Computed values

At the r2SCAN+rVV10 level, Ag1 Pb1 Sr1 in P6$_{3}$/mmc, hexagonal (wavelength: 633, thickness: 10) shows a smallest principal value of ħω_p of 3.37 eV, a 633 nm reflectivity of 53 %, a negative of the ratio of the real to the imaginary part of the permittivity at 633 nm of 0.02, a lightness L* of 78, an a* of -3 and a CIE b* of 6.

According to r2SCAN, AgTa3S6 in P-62m has a smallest principal value of ħω_p of 1.22 eV, an integrated solar absorptance A$_{sol}$ of an optically flat surface of 71 %, a negative of the ratio of the real to the imaginary part of the permittivity at 633 nm of 0.00, a 633 nm reflectivity of 24 % and a daylight transmittance at a film thickness of 10 nm of 66 %.

According to r2SCAN, Sr2ReO3N in Immm has a smallest principal value of ħω_p of 0.51 eV, an integrated solar absorptance A$_{sol}$ of an optically flat surface of 50 %, a negative of the ratio of the real to the imaginary part of the permittivity at 633 nm of 0.00 and a 633 nm reflectivity of 59 %.

According to PBEsol, BaMo2N4 in P6322 (wavelength: 555, thickness: 200) has a smallest principal value of ħω_p of 1.53 eV, a ratio of the two largest principal plasma energies (smaller/larger) of 1, a 555 nm reflectivity of 17 %, a negative of the ratio of the real to the imaginary part of the permittivity at 555 nm of 0.00, a lightness L* of 53 and an a* of 21.

According to r2SCAN, In2 Mo1 Nb1 S4 in Pmm2, orthorhombic (wavelength: 633, thickness: 10) has a smallest principal value of ħω_p of 0.31 eV, a ratio of the two largest principal plasma energies (smaller/larger) of 1, a 633 nm reflectivity of 39 %, a negative of the ratio of the real to the imaginary part of the permittivity at 633 nm of 0.00, a lightness L* of 71 and an a* of -3.

At the PBEsol level, C1 Y3 Zn1 in Cmcm, orthorhombic (wavelength: 532, thickness: 10) shows a smallest principal value of ħω_p of 1.70 eV, a ratio of the two largest principal plasma energies (smaller/larger) of 0.73, a 532 nm reflectivity of 43 %, a negative of the ratio of the real to the imaginary part of the permittivity at 532 nm of 0.01, a lightness L* of 72 and an a* of 2.

At the r2SCAN level, Bi1 Pb1 Po1 in P4/nmm, tetragonal (wavelength: 250, thickness: 10) shows a smallest principal value of ħω_p of 4.73 eV, a ratio of the two largest principal plasma energies (smaller/larger) of 0.60, a 250 nm reflectivity of 47 %, a negative of the ratio of the real to the imaginary part of the permittivity at 250 nm of 0.91, a lightness L* of 89 and an a* of 3.

At the r2SCAN level, Au1 K2 in Pnma, orthorhombic shows a smallest principal value of ħω_p of 2.37 eV, an integrated solar absorptance A$_{sol}$ of an optically flat surface of 55 %, a negative of the ratio of the real to the imaginary part of the permittivity at 633 nm of 0.96, a 633 nm reflectivity of 51 % and a daylight transmittance at a film thickness of 10 nm of 82 %.